HSEsol run on HfZr2GeO8 (space group Pmm2) finished: calculated lowest direct band-gap energy E_dir = 2.213 eV
DFT-PBE run on HfZr3O8 (space group P-4m2) finished: calculated lowest direct band-gap energy E_dir = 4.199 eV